According to DFT-PBE, platinum-site copper (Cu_Pt) (11-fold site) in Al3 Nb1 Pt2 (Pmc2_1, no. 26) (1 in 8) has an a of 4.096 Å, a unit cell dimension b of 8.334 Å, a lattice parameter c of 5.504 Å, an average distance from the impurity site to the 11 nearest atoms of 2.743 Å and a relative variation of the volume per atom of -0.406 %.
According to DFT-PBEsol, Pd1 S1 Se1 (Pca2_1, no. 29) has an a of 5.719 Å, a unit cell dimension b of 5.633 Å and a lattice parameter c of 7.337 Å.
According to DFT-PBEsol, Cd1 S2 Zn1 (P3m1, no. 156) has an a of 3.932 Å, a lattice parameter c of 6.518 Å, a density ρ of 4.602 g/cm3, an average nearest-neighbor distance ⟨d_NN⟩ of 2.371 Å and a smallest interatomic separation of 2.315 Å.
According to DFT-PBEsol, silicon-site antimony (Sb_Si) (site 8 of 9) in Ge1 Si3 (P3m1, no. 156) (1 in 27) has an a of 3.885 Å, a lattice parameter c of 19.23 Å, an average distance from the impurity site to the 4 nearest atoms of 2.611 Å and a relative variation of the volume per atom of 1.623 %.
According to DFT-PBE, sulfur-site phosphorus (P_S) (next to 1 Ca and 3 Cd) in Ca2 Cd1 Hg1 S4 (P3m1, no. 156) (1 in 16) has an a of 4.377 Å, a lattice parameter c of 13.96 Å, an average distance from the impurity site to the 4 nearest atoms of 2.679 Å and a relative variation of the volume per atom of 0.324 %.
At the DFT (LDA) level, a sheet of HfZrS3Se shows an a of 3.618 Å, a unit cell dimension b of 6.252 Å and a vertical height h between the lowest and highest atoms of 3.040 Å.
At the PBE+D3(BJ) level, Ga2 Hg2 Se3 Te1 (P3m1, no. 156) shows an a of 3.749 Å and a lattice parameter c of 17.02 Å.
According to DFT-PBEsol, BiInH6 (P4/mmm) has an a of 5.664 Å and a lattice parameter c of 3.982 Å.